HfZrRh2Sb2 [R3m]
functional: PET-MAD-S 1.6+D3(BJ) (machine-learned potential)
B0: 144 GPa

Y3RhZn2 [P4/mmm]
functional: MACE-MPA-0 (machine-learned potential)
B0: 69 GPa